| Formula | Case | Functional | Remark | ¹⁷O quadrupolar coupling constant C_Q [MHz] |
|---|---|---|---|---|
| amorphous indium gallium zinc oxide with an atomic ratio of In:Ga:Zn = 2:1:1 | O atom (bonded to 3 In and 1 Ga; 3.12 Å from the defect) at an O vacancy holding one H (charge -1; as H on metal; the missing O was bonded to 3 In and 1 Zn; nearest metals In at 1.8 Å, In at 2.1 Å, Zn at 2.2 Å, In at 2.3 Å and Ga at 3.2 Å) | HSE06 on r²SCAN geometries | such values missed their lab check; a learned potential made the glass; it may ionize in a larger cell; metals trap two of the electrons, and in HSE06 such forms are almost never as stable as charge +1 | 2.36 |